{"compound": "rhombohedral Ge2Si3", "space_group": "R-3m", "system": "+1.5% equibiaxial strain in (11-20)", "method": "DFT (LDA)", "E_strain [meV per atom]": 5.633, "mean in-plane normal stress in the tension-positive convention [GPa]": 2.891}
{"compound": "trigonal NiCoFe", "space_group": "P3m1", "system": "+1.5% uniaxial deformation along [0001]", "method": "MEAM (force field)", "E_strain [meV per atom]": 1.969, "uniaxial stress (+ tensile, − compressive) [GPa]": 3.752}
{"compound": "In2GaAlO6", "space_group": "P-6m2", "system": "+1% uniaxial strain along [0001]", "method": "MACE-MPA-0 (machine-learned potential)", "E_strain [meV per atom]": 0.758, "uniaxial stress (+ tensile, − compressive) [GPa]": 2.051}
{"compound": "trigonal MoWS3Se", "space_group": "P3m1", "system": "+2.25% shear deformation between [1-100] and [11-20]", "method": "PBE+D3(BJ)", "E_strain [meV per atom]": 2.551, "shear stress [GPa]": 2.023}
{"compound": "L10 CuAu", "system": "+2% (001) biaxial strain, out-of-plane dimension fixed", "method": "EAM (force field)", "remark": "doubtful: it relaxed to a cell whose proportions differ from the given one's by over 8%", "E_strain [meV per atom]": 10.13, "mean in-plane normal stress in the tension-positive convention [GPa]": 5.441}
{"compound": "Pt10GaAlP2", "space_group": "Pmmm", "system": "+1.5% uniaxial strain along [100]", "method": "SevenNet-0 (machine-learned potential)", "E_strain [meV per atom]": 0.826, "uniaxial stress (+ tensile, − compressive) [GPa]": 1.112}
{"compound": "MoWS4", "system": "free-standing 2D crystal, +0.75% equibiaxial in-plane strain", "method": "DFT-PBEsol", "E_strain [meV per atom]": 1.606, "average in-plane stress (tensile positive) [N/m]": 1.305}
{"compound": "PdCd3", "space_group": "Pm-3m", "system": "+3% uniaxial strain along [001]", "method": "PET-OMAD-S (machine-learned potential)", "E_strain [meV per atom]": 2.281, "uniaxial stress (+ tensile, − compressive) [GPa]": 1.825}
{"compound": "In2Al2BAs5", "space_group": "Cm", "system": "-1% biaxial strain in the (001) plane", "method": "PET-OMat-S+D3(BJ) (machine-learned potential)", "E_strain [meV per atom]": 1.593, "mean in-plane normal stress in the tension-positive convention [GPa]": -1.147}
{"compound": "Zn2NCl", "space_group": "P3m1", "system": "+2% biaxial strain in the (0001) plane, other dimensions held", "method": "PET-MAD-S 1.6+D3(BJ) (machine-learned potential)", "E_strain [meV per atom]": 8.662, "mean in-plane normal stress in the tension-positive convention [GPa]": 4.094}
{"compound": "orthorhombic Ru2CaSrO6", "space_group": "Amm2", "system": "-3% uniaxial deformation along [010]", "method": "MACE-MPA-0 (machine-learned potential)", "E_strain [meV per atom]": 7.398, "uniaxial stress (+ tensile, − compressive) [GPa]": -6.243}
{"compound": "rhombohedral Ga2InLuO6", "space_group": "R3", "system": "+1.6% equibiaxial strain in (0001)", "method": "PET-MAD-S 1.6 (machine-learned potential)", "E_strain [meV per atom]": 6.755, "mean in-plane normal stress in the tension-positive convention [GPa]": 5.863}
{"compound": "TlSe-type GaInSe2", "system": "+1.5% (110) biaxial strain, out-of-plane dimension fixed", "method": "DFT-r2SCAN", "E_strain [meV per atom]": 2.651, "mean in-plane normal stress in the tension-positive convention [GPa]": 1.150}
{"compound": "orthorhombic NiRuGeSi", "space_group": "Pmn2_1", "system": "-2% uniaxial deformation along [100]", "method": "DFT-PBEsol", "E_strain [meV per atom]": 3.219, "uniaxial stress (+ tensile, − compressive) [GPa]": -3.819}
{"compound": "rhombohedral Ga7P5As2", "space_group": "R3m", "system": "+3% equibiaxial strain in (10-10)", "method": "SevenNet-0 (machine-learned potential)", "E_strain [meV per atom]": 14.04, "mean in-plane normal stress in the tension-positive convention [GPa]": 3.433}
{"compound": "tetragonal Ru2VTa", "space_group": "P4/mmm", "system": "-1.5% equibiaxial strain in (001)", "method": "DFT-PBEsol", "remark": "doubtful", "E_strain [meV per atom]": 6.707}
{"compound": "orthorhombic GaB5As6", "space_group": "Pmm2", "system": "-3% uniaxial deformation along [001]", "method": "DFT (LDA)", "E_strain [meV per atom]": 8.640, "uniaxial stress (+ tensile, − compressive) [GPa]": -6.219}
{"compound": "monoclinic TiZrO4", "space_group": "P2_1", "system": "+3% uniaxial deformation along [010]", "method": "PET-OMat-S (machine-learned potential)", "E_strain [meV per atom]": 6.721, "uniaxial stress (+ tensile, − compressive) [GPa]": 6.702}
{"compound": "zinc-blende CuCl", "space_group": "F-43m", "system": "+2% uniaxial strain along [001]", "method": "PBE+D4", "E_strain [meV per atom]": 0.310, "uniaxial stress (+ tensile, − compressive) [GPa]": 0.250}
{"compound": "GaSe", "system": "sheet, +2.25% biaxial strain in its plane", "method": "SCAN", "E_strain [meV per atom]": 11.17, "average in-plane stress (tensile positive) [N/m]": 2.048}
{"compound": "monoclinic SnSiO4", "space_group": "Pc", "system": "+2% (001) biaxial strain, out-of-plane dimension fixed", "method": "rigid-ion Morse (force field)", "remark": "doubtful: it relaxed to a cell whose proportions differ from the given one's by over 8%", "E_strain [meV per atom]": 11.26, "mean in-plane normal stress in the tension-positive convention [GPa]": 5.236}
{"compound": "monoclinic SiMo4Ge7", "space_group": "Pm", "system": "+4.5% (001) biaxial strain, out-of-plane dimension fixed", "method": "PET-OMAD-S (machine-learned potential)", "E_strain [meV per atom]": 69.14, "mean in-plane normal stress in the tension-positive convention [GPa]": 14.61}
{"compound": "tetragonal Ti2ZrBa3O9", "space_group": "P4mm", "system": "-1% equibiaxial strain in (001)", "method": "SevenNet-l3i5 (machine-learned potential)", "E_strain [meV per atom]": 1.973, "mean in-plane normal stress in the tension-positive convention [GPa]": -2.209}
{"compound": "TaWTe4", "system": "free-standing 2D crystal, -1.5% equibiaxial in-plane strain", "method": "MACE-MPA-0 (machine-learned potential)", "E_strain [meV per atom]": 5.084, "average in-plane stress (tensile positive) [N/m]": -1.466}
{"compound": "YCl3", "system": "sheet, -0.75% biaxial strain in its plane", "method": "PET-OMAD-S (machine-learned potential)", "E_strain [meV per atom]": 0.424, "average in-plane stress (tensile positive) [N/m]": -0.175}
{"compound": "TlI", "system": "free-standing 2D crystal, +6% equibiaxial in-plane strain", "method": "DFT (LDA)", "E_strain [meV per atom]": 39.24, "average in-plane stress (tensile positive) [N/m]": 1.625}
{"compound": "CdHgTe2", "space_group": "R3m", "system": "-1.5% uniaxial strain along [1-100]", "method": "PET-OMat-S (machine-learned potential)", "E_strain [meV per atom]": 0.970, "uniaxial stress (+ tensile, − compressive) [GPa]": -0.563}
{"compound": "In2GaAs3", "space_group": "P63mc", "system": "+1% biaxial strain in the (0001) plane", "method": "DFT-PBE", "E_strain [meV per atom]": 1.834, "mean in-plane normal stress in the tension-positive convention [GPa]": 1.092}
{"compound": "rhombohedral SnSi4C5", "space_group": "R3m", "system": "+6.75% shear deformation between [1-100] and [0001]", "method": "PET-OMAD-S (machine-learned potential)", "E_strain [meV per atom]": 19.02, "shear stress [GPa]": 8.078}
{"compound": "monoclinic W2VGe3Si3", "space_group": "Cm", "system": "-1.5% equibiaxial strain in (001)", "method": "PET-MAD-S 1.6 (machine-learned potential)", "E_strain [meV per atom]": 8.725, "mean in-plane normal stress in the tension-positive convention [GPa]": -6.918}
{"compound": "tetragonal InAgI2", "space_group": "I4/mcm", "system": "-1% equibiaxial strain in (110)", "method": "DFT-PBEsol", "E_strain [meV per atom]": 0.836, "mean in-plane normal stress in the tension-positive convention [GPa]": -0.424}
{"compound": "rhombohedral Zn2SSe", "space_group": "R3m", "system": "+2.4% uniaxial deformation along [0001]", "method": "Stillinger-Weber (force field)", "E_strain [meV per atom]": 4.235, "uniaxial stress (+ tensile, − compressive) [GPa]": 2.664}